Computed values

α-cristobalite SiO2(101) surface with a single-silanol density of 4.9 nm⁻², reaction O-WCl4* + SiH4 → O-WHCl3* + SiH3Cl (ligand swap with a co-reactant; following O-H* + WCl5 → O-WCl4* + HCl; the grafted W is bonded to one O and one OH of the surface), 1.63 nm² surface cell; r2SCAN+rVV10; W-H internuclear distance across the new bond in the optimized product structure: 1.68 Å
acetic acid adsorbed on bare wurtzite ZnO(10-10), coverage 0.75 per nm², reacted: split into C2H3O2 (on Zn) and H (on O), 1 O-H bond opened; rev-vdW-DF2//r2SCAN+rVV10 (remark: not checked against measurements); reactive adsorption energy from the gas (negative if exothermic): -2.09 eV
amorphous InGaZnO4 (quenching rate = 270 K/ps) with one O atom replaced by F, E_F = E_C, relative to ½F2 and ½O2, O site with neighbors Ga (1.88 Å), Ga (1.91 Å), Zn (2.09 Å) and In (2.28 Å) in the pristine host; DD-PBE0 (remark: a learned potential made the glass; not checked against measurements; one site in one model; may include the glass's own relaxation); formation energy of the defect in the +1 charge state: -0.16 eV
Hf(OMe)4 adsorbed on Si(100)-(2×1), with one OH and one H on each dimer, and every OH on the same side of the row, coverage 0.85 per nm², intact; HSE06-D3//r2SCAN+rVV10 (remark: not checked against measurements; counts from the monomer, though the vapour can be largely dimers); adsorption energy (negative if bound): -1.26 eV
butanal adsorbed on bare Ru(0001), undissociated, 0.99 molecules/nm²; r2SCAN+rVV10; adsorbate net charge from Bader analysis: -0.56 e; adsorption-induced work function change: -0.79 eV
Nb-N cleavage by aqueous OH⁻ etchant on surface-oxidized Nb nitride (surface cluster model NbO(OH)2-NHNbO(OH)2), with 3 extra water molecules treated explicitly, 1 mol L⁻¹ etchant, via hydrolysis; ωB97M-V/C-PCM//B3LYP-D4 (remark: this method missed its lab check; the change with temperature is unreliable; the metal has fewer neighbors than in many solids, so may react far more easily than its film; the metal may hold too few waters; ωB97M-V's barriers on metals are below measured ones; forms with a further bridge, which can be much lower, were left out); log₁₀(k_TST/s⁻¹) per bond (80 °C, [etchant] = 1 M): 3.8
bare Cu(111) surface, reaction Ta(NMe2)5 → C10H29N5Ta* + H* (by C-H scission; Ta(NMe2)5 = pentakis(dimethylamido)tantalum) at a full inhibitor layer of acetylacetone (enol) (bound by Hacac → C5H7O2* + ½ H2; 2.7 per nm²), 1.48 nm² supercell; rev-vdW-DF2//r2SCAN+rVV10 (remark: not checked against measurements; a product has no bond to the surface, and might desorb; the inhibitors move aside, over an unknown barrier); reaction energy to the adsorbed products, relative to the separated reactants: 0.24 eV
atomic H adsorbed on Mo(110) precovered with 11.6 C per nm², 1.12 nm² cell; rev-vdW-DF2 (remark: this method missed its lab check on clean surfaces; the surface itself rearranges; the layer has a lower arrangement that the search missed; the search may have missed a lower arrangement of the layer; may include a further rebuilding of the surface); formation energy relative to H2(g): -0.64 eV; change in adsorbate binding energy from the clean surface (positive = weakened, negative = strengthened): 0.07 eV
alpha-CaF2, boron at the calcium position, each chemical potential set to the energy per atom of the pure element; rev-vdW-DF2 with HSE06 band edges (remark: not checked against measurements); defect formation energy with E_F halfway between the VBM and CBM: 5.51 eV; lowest-formation-energy charge state at midgap: 1 e
reaction AlH(Me-amd)* → AlH* + Me-amd* on Al-terminated θ-CuAl2(001), Me-amd: N,N'-dimethylacetamidinate; optB88-vdW//rev-vdW-DF2 (remark: the same calculation in rev-vdW-DF2 missed its lab check); intrinsic activation energy of the surface step, from the adsorbed reactant: 0.60 eV
monoclinic HfO2, copper at the hafnium position, lowest-energy configuration for each charge state; r²SCAN (remark: not checked against measurements); triple acceptor level (2−/3−) above E_v: 3.50 eV; pressure coefficient of the (-2/-3) charge transition level with respect to the valence band edge: 42 meV/GPa; pressure coefficient of E_C − ε(-2/-3): -37 meV/GPa
SnO2 (P42/mnm) with W on 6.25% of the Sn sites (1.7×10²¹ cm⁻³), periodic array of neutral dopants, at the undoped r2SCAN lattice, no spin-orbit coupling; r²SCAN (remark: the same calculation in HSE06 missed its lab check; the mass is rough, as the band is strongly mixed; dopant states pin the Fermi level, so the carrier count is an estimate); electron optical mass: 0.418 m_0; ω_p (unscreened): 1.74 eV
gas-phase reaction Ru(cyclo[CHCHCHCHN])(EtCp) + Si(NH2)4 → Ru(NHSi(NH2)3)(EtCp) + cyclo[CHCHCHCHNH], second reactant: a molecular model of an amino group; surface modeled: silicon nitride; ωB97X-D3(BJ) (remark: the new group bends back onto the metal, which a surface may not allow); ΔS_rxn at 298 K and 1 bar: 19.2 J/(mol K); zero-point energy difference (products minus reactants): 0.9 kJ/mol
Ti(cyclo[CCHCHCHCH])Cl3 adsorbed on N/Ti-terminated TiN(100); rev-vdW-DF2; longest Ti-Cl bond length in the adsorbate: 2.49 Å
ReHfSi (P-62m), relaxed using the r2SCAN functional; r2SCAN + SOC + Boltzmann transport with a constant mean free path (remark: the same calculation in r2SCAN missed its lab check; so anisotropic that a polycrystal's value can lie far from the mean); apparent carrier density 1/(e·abs(⟨R_H⟩)) at 295 K: 0.451 ×10²² cm⁻³; Hall mobility at 295 K divided by the mean free path in nm: 3.78 cm2/V·s
(100) face of iridium with one tin atom incorporated substitutionally in its first atomic layer; r2SCAN+rVV10 on rescaled rev-vdW-DF2 geometries (remark: the same calculation in rev-vdW-DF2 missed its lab check on pure metals; the real surface reconstructs, unlike this one); substitution energy referenced to solid α-Sn and solid Ir: -1.90 eV; segregation energy ΔE_seg referenced to a like site 3.8 Å beneath the surface (negative values favour this site): -2.44 eV
gas-phase dissociative electron attachment e⁻ + MoCp(CO) → Mo(CO) + Cp⁻; CCSD(T)//ωB97X-D3(BJ) (remark: not checked against measurements; some of this molecule's thresholds have a large triples correction; a ground state's spin is unsure); thermochemical reaction threshold ΔE(0 K): 2.52 eV
single gas-phase pair of neutral Nb and Sb atoms, lowest-lying state found, classical elastic scattering, repulsive part of the interaction, vs. relative kinetic energy; scalar-relativistic MP2 (remark: not checked against measurements; less sure, as one determinant describes the pair poorly); momentum-transfer cross section at 100 eV: 5.45 Å²; momentum-transfer cross section at 300 eV: 3.40 Å²; momentum-transfer cross section at 1000 eV: 1.88 Å²; momentum-transfer cross section at 3000 eV: 1.02 Å²
the gas-phase dissociative electron attachment e⁻ + Hf(iPr)Cl3 → Hf(iPr)Cl2⁻ + Cl; PBE0-D3(BJ)//ωB97X-D3(BJ) (remark: not checked against measurements); thermochemical reaction threshold ΔE(0 K): 4.53 eV
BN (F-43m), Ga on B's site, in the growth that favours it most, with chemical potentials relative to the elements of -0.27 eV for Ga and -1.6 eV for B; r2SCAN with HSE06 band edges (remark: not converged with the cell's size; not checked against measurements); formation energy in the 0 charge state with the Fermi level at the valence band maximum: 3.38 eV; defect formation energy with E_F halfway between the VBM and CBM: 3.38 eV
gas-phase electron-impact dissociative ionization MoSCl2 + e⁻ → S⁺ + MoCl2 + 2e⁻; PBE0-D3(BJ)//ωB97X-D3(BJ) (remark: not checked against measurements); thermochemical reaction threshold ΔE(0 K): 14.92 eV
zinc blende GaAs (F-43m), native arsenic interstitial, charge 0, spin 1/2, about Cs symmetry, nucleus: Ga with 5 As at 2.44 to 2.72 Å, 2.72 Å from the atom with the most spin, mean of 2 alike; r2SCAN on HSE06 geometries; site spin magnetisation (Voronoi-cell integration): 0.009 electrons
aqueous conversion of [TiO(C4H6O6)(H2O)4]²⁺ (octahedral, singlet, ligand bound by 1 carboxyl O, protonated at alcohol O ×2 and carboxyl O ×2) to [Ti(C4H5O6)(OH)(H2O)3]²⁺ (octahedral, singlet, ligand bound by 1 alcohol O and 1 carboxyl O, protonated at alcohol O and carboxyl O ×2), balanced by liquid water; ligand, in any protonation state: L-tartrate; ωB97M-V/SMD//B3LYP-D4 with 12 explicit outer waters and a learned potential's vibrations (remark: not checked against measurements; unsure by about 10 kJ/mol); standard Gibbs free energy change at 25 °C: 1.0 kJ/mol
Zr-doped ZnO (P63mc, 2.08% of Zn sites substituted, 8.8×10²⁰ cm⁻³), neutral dopants in a periodic supercell, undoped r2SCAN lattice parameters, without SOC; HSE06 on r2SCAN geometries (remark: not checked against measurements); doped-to-undoped band velocity ratio at the Fermi surface, corrected for supercell band folding: 1.02; Bloch character of the unfolded band at the Fermi energy: 97 %; Zr character of the band at the Fermi surface: 0.9 %; host band weight on the substitution site before doping (at the Fermi surface): 0.9 %